Task: estimate the rev-vdW-DF2 result for *MoO2F2 → *MoOF2 + *O over Mo(321) (remark: it probably has a faster way to split).
Answer: length of the breaking Mo-O bond in the transition state 2.71 Å, modulus of the imaginary harmonic frequency of the transition structure on a rigid slab 131 cm⁻¹, net adsorbate charge at the transition state from Bader analysis -2.31 e and ΔE_ZPE‡ for the forward reaction -0.02 eV